First-principles data

At the DFT-HSE06 level, the neutral selenium vacancy (V$_\text{Se}$) (5-fold site) in K$_2$Se$_5$ (space group C2/m) (28-atom cell, K-rich) (remark: doubtful: it includes the strain energy of another functional's geometry) shows a formation energy of -0.54 eV.
At the DFT-r2SCAN level, LaRuNiGa2 (space group P4/nmm) shows a density of states within about 0.4 eV of the Fermi level of 0.648 states/eV per atom.
According to DFT-PBEsol, lead incorporated on the aluminum sublattice (Pb$_\text{Al}$) (14-fold site) in LaCr$_4$Al$_8$ (space group C2/m) (1 in 16) has a lattice constant a of 10.38 Å, a lattice constant b of 9.017 Å, a lattice constant c of 5.032 Å, a mean distance from the doped site to its 14 nearest neighbours of 2.995 Å and a change in volume per atom of 2.317 %.
According to DFT-PBEsol, PtSeTe (space group P21/m) has a density of states within about 0.4 eV of the Fermi level of 0.355 states/eV per atom.
At the DFT-HSE06 level, the neutral oxygen vacancy (V$_\text{O}$) (site 2 of 3) in BaGeAs$_2$O$_8$ (space group C2/m) (36-atom cell) shows a mean outward shift of the defect site's first shell of neighbours of -0.179 Å and a largest shift of a host atom of 0.269 Å.
According to r2SCAN+SOC, the neutral gold vacancy (V$_\text{Au}$) in Ba$_2$CaAu (space group P4/mmm) (32-atom cell, from the pure elements) (remark: doubtful: it includes the strain energy of another functional's geometry) has a formation energy of 1.67 eV.
According to TM, bismuth incorporated on the antimony sublattice (Bi$_\text{Sb}$) in La$_3$Mn$_2$Sb$_3$O$_{14}$ (space group R$\bar{3}$m) (1 in 6) has a net spin moment of the cell of 18 μB and a largest spin moment on one atom of 4.450 μB.
According to DFT-PBEsol, nickel incorporated on the ruthenium sublattice (Ni$_\text{Ru}$) in L12 NbRu$_3$ (1 in 24) has a substitution energy of -0.29 eV.
According to DFT-HSE06, CdS (space group Pmmn) has a theoretical smallest direct gap of 2.169 eV. In experiments on CdS (P63mc), the band gap is 2.42 eV (bulk).
According to DFT-r2SCAN, a neutral Y vacancy (next to 1 As, 2 P and 3 Se) in Y4AsPSe2 (space group P2/m) (32-atom cell) has a mean outward shift of the defect site's first shell of neighbours of 0.032 Å and a largest shift of a host atom of 0.060 Å.
At the r2SCANh level, the neutral nitrogen vacancy (V$_\text{N}$) in Hf$_2$TiInN (space group P4/mmm) (30-atom cell) (remark: doubtful: the moment doesn't fit the electron count, so bands are partly filled on this k-mesh) shows a theoretical gap between filled and empty levels of 0.000 eV, a net spin moment of the cell of 1.5 μB and a largest spin moment on one atom of 0.647 μB.
At the r2SCAN+rVV10 level, yttrium incorporated on the zirconium sublattice (Y$_\text{Zr}$) in ZrNiCuSi$_2$ (space group I$\bar{4}$m2) (1 in 5) shows a substitution energy of -0.10 eV.